r2SCAN with HSE06 band edges gives an Al-on-Sc antisite in Ba6Sc2Al4O15 in No. 13 (remark: further charges may be stable) a (+1/0) thermodynamic transition level above the valence band edge of 1.12 eV, a (+1/0) thermodynamic transition level below the conduction band edge of 4.25 eV, a (0/-2) thermodynamic transition level above the valence band edge of 5.04 eV and a (0/-2) thermodynamic transition level below the conduction band edge of 0.33 eV. r2SCAN+rVV10 with HSE06 band edges gives a F atom occupying a S lattice site in CdZn4Te4S in No. 44 (in the growth that favours it most) a formation energy for EF in the middle of the band gap of 1.29 eV. HSE06 hybrid DFT predicts that vacancy-mediated In diffusion on the Cd sublattice in zincblende CdTe (q = -1) (remark: this method missed its lab check) has an Em (3D) of 1.39 eV. HSE06 hybrid DFT gives CdSiN2(010) in No. 33 (N termination above CdSi, from the bulk band edges) a CBM depth below vacuum of 3.4 eV.